| Crystal | Symmetry | Case | Theory | Remark | Result |
|---|---|---|---|---|---|
| 4H-SiC | P63mc | B on Si's site next to B on Si's site, 4H polytype, charge -1, C1 symmetry, local vibrational mode: the 5th highest of 5, mostly of atoms other than the defect's B and B, in a phonon gap | r²SCAN | its lab check passed, but had no case like this | isotope shift of the harmonic wavenumber (¹⁰B in place of ¹¹B at both of the defect's B) 3.0 cm-1; isotope shift of the harmonic wavenumber (¹³C in place of ¹²C at a C 1.81 Å from the defect's B) -6.9 cm-1 |
| wurtzite gallium nitride | - | S replacing N complexed with Mn replacing Ga (S_N–Mn_Ga), charge +1, Cs symmetry, local vibrational mode: the highest of 3, in a phonon gap | r²SCAN | its lab check passed, but had no case like this | isotope shift of the harmonic wavenumber (³⁴S in place of ³²S at the defect's S) -9.1 cm-1 |